Simulation summary

Task: estimate the DD-RSH-CAM result for a substitutional sodium impurity at the bismuth site (NaBi) in Aurivillius-phase strontium bismuth tantalate in Cmc21 (remark: this charge state isn't settled).
Answer: r_min(Na–O), charge state q = +3 2.23 angstrom, displacement of Na from the lattice site in charge state +3 1.09 angstrom, r_min(Na–O), charge state q = +1 2.26 angstrom, displacement of Na from the lattice site in charge state +1 0.80 angstrom, r_min(Na–O), charge state q = -2 2.32 angstrom and displacement of Na from the lattice site in charge state -2 0.05 angstrom

Q: What does HSE06 give for Na on Si's site in HfSiO4 in I41/amd?
A: The r_min(Na–O), charge state q = +3 is 2.14 angstrom, the displacement of Na from the lattice site in charge state +3 is 1.68 angstrom, the r_min(Na–O), charge state q = +2 is 2.06 angstrom, the displacement of Na from the lattice site in charge state +2 is 1.68 angstrom, the r_min(Na–O), charge state q = +1 is 1.98 angstrom and the displacement of Na from the lattice site in charge state +1 is 1.62 angstrom.

Q: What does r²SCAN give for Na on Ta's site in ferroelectric LiTaO3 in R3c?
A: The r_min(Na–O), charge state q = 0 is 2.08 angstrom and the displacement of Na from the lattice site in charge state 0 is 0.38 angstrom.

Q: What does HSE06 give for a substitutional sodium impurity at the zirconium site (NaZr) in zircon (ZrSiO4)?
A: The r_min(Na–O), charge state q = +1 is 2.14 angstrom, the displacement of Na from the lattice site in charge state +1 is 0.20 angstrom, the r_min(Na–O), charge state q = -1 is 2.15 angstrom, the displacement of Na from the lattice site in charge state -1 is 0.22 angstrom, the r_min(Na–O), charge state q = -3 is 2.24 angstrom and the displacement of Na from the lattice site in charge state -3 is 0.00 angstrom.

Q: What does HSE06 give for a substitutional sodium impurity at the barium site (NaBa) in rhombohedral barium titanate?
A: The r_min(Na–O), charge state q = -1 is 2.56 angstrom and the displacement of Na from the lattice site in charge state -1 is 0.25 angstrom.